Q: What does DFT (r2SCAN) give for a vanadium dopant on a Si site in 3C-silicon carbide (F-43m) (net charge +1 e)?
A: The displacement of V from the lattice site is 0.00 Å.

Q: What does DFT (r2SCAN) give for a vanadium dopant on a Ge site in zincblende GeSi (F-43m) (ordered configuration, -1 charge state, 2 unpaired spins)?
A: The displacement of V from the lattice site is 0.00 Å.